DFT results

Calculations on PbSrHfTiO6 in F-43m, #216 with r2SCAN meta-GGA yield a conduction-band effective mass of 0.75 m_0.